{"formula": "nitrogen in-diffusion at Cu(100)", "case": "N coverage 5.1 nm⁻² (3 per cell), least strongly bound atom, lowest-energy adsorption site → lowest-energy subsurface site (depth ≤ 2.15 Å), others stay on the surface", "xc": "r²SCAN+rVV10 + harmonic transition-state theory on rescaled rev-vdW-DF2 geometries and vibrations", "remark": "not checked against measurements; metastable, as a structure with two adatoms bonded lies lower", "log₁₀(k/s⁻¹) at 200 °C": -2.7, "log₁₀(k/s⁻¹) at 300 °C": 0.0, "log₁₀(k/s⁻¹) at 400 °C": 1.9}
{"formula": "B penetration into γ-TiAl through its Al-terminated (110) surface", "case": "indices of the four-atom cell, 1.5 B atoms/nm², from its most stable site up to 2.15 Å deep to that 2.15 to 5 Å deep", "xc": "RPBE + harmonic transition-state theory on rescaled rev-vdW-DF2 geometries and vibrations", "remark": "not checked against measurements; a whole plane shifted sideways, so it may depend on the slab's size", "log₁₀(k/s⁻¹) at 200 °C": -10.1, "log₁₀(k/s⁻¹) at 300 °C": -6.1, "log₁₀(k/s⁻¹) at 400 °C": -3.2}
{"formula": "glassy GeSe", "case": "reaction Ge-Se + HF → Ge-F + H-Se of one molecule with one Ge-Se bond, one typical site, bond length 2.4 Å, attacked Ge bound to 2 Se and 2 Ge, leaving Se bound to 2 Ge with a bond angle of 96°", "xc": "transition-state theory on r²SCAN+rVV10", "remark": "not checked against measurements; a learned potential made the glass; may be several orders of magnitude too high; the attacked bond doesn't fully break; no tunnelling or back reaction", "log10(k/s⁻¹) at 25 °C, with the molecule already next to the bond": -9.5, "log10 of the rate in s⁻¹, normalized per bond, at the equilibrium gas loading for 1 bar and 25 °C": -10.4}
{"formula": "inward diffusion of F at the Si-terminated C49-TiSi2(021) surface", "case": "axes a < c < b, 1.2 F atoms/nm², from its most stable site on the surface to that up to 2.37 Å deep", "xc": "BEEF-vdW + harmonic transition-state theory on rescaled rev-vdW-DF2 geometries and vibrations", "remark": "not checked against measurements; the real surface would probably be partly covered by its own adatoms", "log₁₀(k/s⁻¹) at 200 °C": -23.6, "log₁₀(k/s⁻¹) at 300 °C": -17.3, "log₁₀(k/s⁻¹) at 400 °C": -12.8}
{"formula": "amorphous MgSiO3", "case": "reaction Mg-O + NH3 → Mg-NH2 + H-O of one molecule with one Mg-O bond, at one 2.19 Å bond picked as typical, with the attacked Mg bonded to 6 O, and the leaving O to 1 Si and 3 Mg at angles of 90°, 90° and 99° to the bond", "xc": "transition-state theory on r²SCAN+rVV10", "remark": "not checked against measurements; a learned potential made the glass; other bonds change too; the search is unsure in glasses with a metal; includes the molecule's move from another atom, where it may react more easily; leaves out any barrier to the bond's final parting; a higher saddle may lie on the way; no tunnelling or back reaction", "log10(k/s⁻¹) at 400 °C, with the molecule already next to the bond": -7.4, "log10(k/s⁻¹) at 900 °C, with the molecule already next to the bond": 1.4}
{"formula": "outward hopping of O atoms at the CoSi₂(110) surface with Co/Si termination", "case": "least strongly bound atom of the O adlayer (4.9 nm⁻², 4 per cell), from its lowest-energy site within 2.15 Å below the surface to its lowest-energy adsorption site, other adatoms remaining on the surface", "xc": "rev-vdW-DF2 + harmonic transition-state theory", "remark": "not checked against measurements; a whole plane shifted sideways, so it may depend on the slab's size", "log₁₀(k/s⁻¹) at 200 °C": 7.1, "log₁₀(k/s⁻¹) at 300 °C": 8.1, "log₁₀(k/s⁻¹) at 400 °C": 8.9}
{"formula": "amorphous SiC:H dielectric whose H atomic fraction is 42% (represented by Si₄₀C₄₄H₆₀)", "case": "reaction Si-CH3 + CH3OH → Si-OCH3 + CH4 of one molecule with one Si-CH3 bond, one representative site: d(Si–C) = 1.86 Å, attacked Si neighbors 4 C, leaving C neighbors 3 H + 1 Si, ∠Si–C–X = 107°, 113°, 114° from this bond", "xc": "transition-state theory on r²SCAN+rVV10", "remark": "not checked against measurements; the glass is a bond-switching model; may be several orders of magnitude too high; no tunnelling or back reaction", "log10(k/s⁻¹) at 25 °C, with the molecule already next to the bond": -29.2, "log10 of the rate in s⁻¹, normalized per bond, at the equilibrium gas loading for 1 bar and 25 °C": -44.1}
{"formula": "oxygen diffusion toward the stepped Ir(211) surface from below", "case": "θ_O = 5.5 nm⁻² (4 atoms/cell), least-bound atom, IS: lowest minimum at depth 2.15–4.3 Å, FS: lowest subsurface minimum at depth ≤ 2.15 Å, rest of the adlayer still adsorbed", "xc": "rev-vdW-DF2 + harmonic transition-state theory", "remark": "not checked against measurements", "log₁₀(k/s⁻¹) at 200 °C": -8.2, "log₁₀(k/s⁻¹) at 300 °C": -4.4, "log₁₀(k/s⁻¹) at 400 °C": -1.8}
{"formula": "outward migration of H at the FM Co(0001) surface", "case": "5 H per cell (10.5 nm⁻²), the most weakly bound one diffusing out from its most stable site within 2.15 Å depth to the most stable surface site while the others stay on the surface, no tunneling", "xc": "RPBE + harmonic transition-state theory on rescaled rev-vdW-DF2 geometries and vibrations", "remark": "not checked against measurements", "log₁₀(k/s⁻¹) at 200 °C": 11.0, "log₁₀(k/s⁻¹) at 300 °C": 11.4, "log₁₀(k/s⁻¹) at 400 °C": 11.6}
{"formula": "hydrogen in-diffusion at Rh(100)", "case": "inward hop of the weakest-bound H (15.5 nm⁻², 9/cell) from the most stable site at depth ≤2.15 Å to the most stable site at depth 2.15–4.3 Å, other adatoms remaining on the surface, no tunneling", "xc": "rev-vdW-DF2 + harmonic transition-state theory", "remark": "not checked against measurements", "log₁₀(k/s⁻¹) at 200 °C": 7.9, "log₁₀(k/s⁻¹) at 300 °C": 8.7, "log₁₀(k/s⁻¹) at 400 °C": 9.3}
{"formula": "outward hopping of N atoms at the TiSi(210) surface with Si/Ti termination", "case": "axes b < c < a, the most weakly bound atom of an adsorbed layer of 5.1 N atoms/nm² (5 per cell), with the others left on the surface, from its most stable site 2.15 to 4.3 Å deep to that up to 2.15 Å deep", "xc": "r²SCAN+rVV10 + harmonic transition-state theory on rescaled rev-vdW-DF2 geometries and vibrations", "remark": "not checked against measurements", "log₁₀(k/s⁻¹) at 200 °C": 1.2, "log₁₀(k/s⁻¹) at 300 °C": 3.2, "log₁₀(k/s⁻¹) at 400 °C": 4.7}
{"formula": "amorphous GeSe2", "case": "reaction Ge-Se + H2O → Ge-OH + H-Se of one molecule with one Ge-Se bond, at one 2.41 Å bond picked for a low transition state, with the attacked Ge bonded to 4 Se, and the leaving Se to 2 Ge at an angle of 108° to the bond", "xc": "transition-state theory on r²SCAN+rVV10", "remark": "not checked against measurements; a learned potential made the glass; may be several orders of magnitude too high; the highest of 2 saddles; no tunnelling or back reaction", "log10(k/s⁻¹) at 25 °C, with the molecule already next to the bond": 0.3, "log10 of the rate in s⁻¹, normalized per bond, at the equilibrium gas loading for 1 bar and 25 °C": 0.0}
{"formula": "glassy SnO₂", "case": "reaction Sn-O + H2 → Sn-H + H-O of one molecule with one Sn-O bond, one bond chosen as representative, 2.03 Å long, coordination 6 O at the attacked Sn and 3 Sn at the leaving O, angles to the bond at that O 107° and 127°", "xc": "transition-state theory on r²SCAN+rVV10", "remark": "not checked against measurements; a learned potential made the glass; may be several orders of magnitude too high; the search is unsure in glasses with a metal; reducing the cations instead may be far more favourable; the attacked bond doesn't fully break; no tunnelling or back reaction", "log10(k/s⁻¹) at 25 °C, with the molecule already next to the bond": -15.6, "log10 of the rate in s⁻¹, normalized per bond, at the equilibrium gas loading for 1 bar and 25 °C": -29.6}
{"formula": "organosilicate glass (SiCOH) with one methyl group to three Si (modelled as Si30C10O55H30)", "case": "reaction Si-CH3 + CH3OH → Si-OCH3 + CH4 of one molecule with one Si-CH3 bond, at one 1.83 Å bond picked as typical, with the attacked Si bonded to O at 1.61, O at 1.62, O at 1.64 and C at 1.83 Å, and the leaving C to 3 H and 1 Si at angles of 110°, 111° and 112° to the bond", "xc": "transition-state theory on r²SCAN+rVV10", "remark": "not checked against measurements; the glass is a bond-switching model; may be several orders of magnitude too high; no tunnelling or back reaction", "log10(k/s⁻¹) at 25 °C, with the molecule already next to the bond": -14.4, "log10 of the rate in s⁻¹, normalized per bond, at the equilibrium gas loading for 1 bar and 25 °C": -20.9}
{"formula": "nitrogen in-diffusion at W(110)", "case": "most weakly bound atom of a 10.5 atoms/nm² N adlayer (6 per cell), the rest remaining adsorbed, from its most stable subsurface site within 2.15 Å of the surface to its most stable site at a depth of 2.15–4.3 Å", "xc": "r²SCAN+rVV10 + harmonic transition-state theory on rescaled rev-vdW-DF2 geometries and vibrations", "remark": "not checked against measurements", "log₁₀(k/s⁻¹) at 200 °C": -10.7, "log₁₀(k/s⁻¹) at 300 °C": -6.6, "log₁₀(k/s⁻¹) at 400 °C": -3.7}
{"formula": "sulfur in-diffusion at Ru(0001)", "case": "1.7 S/nm², surface → subsurface (2.15–4.3 Å), most stable sites", "xc": "r²SCAN+rVV10 + harmonic transition-state theory on rescaled rev-vdW-DF2 geometries and vibrations", "remark": "not checked against measurements; the saddle leads to a state with a displaced host atom", "log₁₀(k/s⁻¹) at 200 °C": -63.1, "log₁₀(k/s⁻¹) at 300 °C": -49.9, "log₁₀(k/s⁻¹) at 400 °C": -40.6}
{"formula": "outward hopping of B atoms at the RhAl(110) surface with Al/Rh termination", "case": "1.3 B nm⁻², initial state: lowest-energy site 2.15–4.3 Å deep, final state: lowest-energy site ≤ 2.15 Å deep", "xc": "r²SCAN+rVV10 + harmonic transition-state theory on rescaled rev-vdW-DF2 geometries and vibrations", "remark": "not checked against measurements", "log₁₀(k/s⁻¹) at 200 °C": 7.0, "log₁₀(k/s⁻¹) at 300 °C": 8.1, "log₁₀(k/s⁻¹) at 400 °C": 8.9}
{"formula": "porous organosilicate glass (SiCOH) with two methyl groups to three Si (modelled as Si27C18O45H54)", "case": "reaction Si-O + CH3OH → Si-OCH3 + H-O of one molecule with one Si-O bond, at one 1.63 Å bond picked for a low product, with the attacked Si bonded to 3 O and 1 C, and the leaving O to 2 Si at an angle of 138° to the bond", "xc": "transition-state theory on r²SCAN+rVV10", "remark": "not checked against measurements; the glass is a bond-switching model; may be several orders of magnitude too high; the highest of 2 saddles; a higher saddle may lie on the way; no tunnelling or back reaction", "log10(k/s⁻¹) at 25 °C, with the molecule already next to the bond": -13.1, "log10 of the rate in s⁻¹, normalized per bond, at the equilibrium gas loading for 1 bar and 25 °C": -14.5}
{"formula": "densified amorphous SiO2", "case": "reaction Si-O + HCl → Si-Cl + H-O of one molecule with one Si-O bond, at one 1.64 Å bond picked for a low transition state, with the attacked Si bonded to 4 O, and the leaving O to 2 Si at an angle of 133° to the bond", "xc": "transition-state theory on r²SCAN+rVV10", "remark": "not checked against measurements; the glass is a bond-switching model; may be several orders of magnitude too high; rough, as the saddle's unstable mode wasn't resolved; a higher saddle may lie on the way; no tunnelling or back reaction", "log10(k/s⁻¹) at 25 °C, with the molecule already next to the bond": 1.7, "log10 of the rate in s⁻¹, normalized per bond, at the equilibrium gas loading for 1 bar and 25 °C": -6.3}